At the r2SCAN on r2SCAN+rVV10 geometries level, a surface N atom (bonded to 3 Si; 2.7 Å below the surface's top heavy atom; one of 12 alike) of β-Si3N4(0001) with 6.0 F and 6.0 NH per nm² shows an atoms-in-molecules (AIM) charge on N in the ground state of -2.32 e, a q_Bader(N) with the core hole (hole charge included) of -1.72 e and a range of initial-state N 1s core-level shifts among like atoms (max − min) of 0.13 eV. At the r2SCAN on r2SCAN+rVV10 geometries level, an N atom (in C4H12N2Si; bonded to 2 C and Si; accepting an H bond from O) of the adsorbed product of the step O-SiH(NMe2)2* + H → O-Si(NMe2)2* + H2 (earlier: SiH(NMe2)3 binds at O-H and loses NMe2 as HNMe2) on α-cristobalite SiO2(101) slab with single (Q3) silanols at a coverage of 4.9 nm⁻² (θ = 0.61 nm⁻²) (remark: the product may have lower forms) shows an atoms-in-molecules (AIM) charge on N in the ground state of -1.50 e, a q_Bader(N) with the core hole (hole charge included) of -1.32 e and an adsorbate's uptake of Bader electrons in response to core ionisation (overstates the charge transfer) of 0.13. According to r2SCAN, a vacancy of N next to interstitial H in wurtzite AlN (space group P63mc) (charge -2) (remark: the vacancy's electrons may be shared out unevenly) has a Bader charge of one N atom 3.4 Å from the defect center (lower value of the 2 types at that distance) of -2.45 e, a net Bader charge of one nitrogen atom located 3.4 Å from the center of the defect, for the higher-valued of 2 kinds of site there of -2.39 e, a q_Bader(Al) averaged over 2 atoms 3.5 Å from the defect center of 2.40 e, a Bader charge on a single N atom at 3.6 Å from the defect centre of -2.43 e, a Bader charge on a single N atom at 3.8 Å from the defect centre of -2.40 e and a Bader charge on a single N atom at 3.9 Å from the defect centre of -2.41 e. According to r2SCAN, a B substitutional on Ga in wurtzite GaN (space group P6_3mc, no. 186) (charge 0, atom: N with 1 B at 1.66 Å and 3 Ga at 2.00 Å, 1.7 Å from the defect) has a QTAIM atomic charge of N in the ground state of -1.73 e and a change in N Bader charge relative to the perfect crystal of -0.12 e.